Calculated properties

## 4H-CSi, B–S defect pair (B_Si–S_C), 4H host, defect with charge +1 and Cs point-group symmetry
HSE06 at r2SCAN's lattice results
⟨d(B–C)⟩ over 3 C neighbors of the defect B: 1.686 Å